Computed values

Formula & Symmetry & Method & a-axis lattice constant [Å] & Cell parameter along the c axis [Å] \\
\hline
AcCoOsO6 & P312 & r²SCAN & 5.084 & 5.322 \\